DFT results

Within PET-OMat-S (machine-learned potential), Fe2GaHf2InIr2 in P-4m2 is found to have a lowest ω_opt(Γ) (< 0 if imaginary) of 64.81 cm^-1.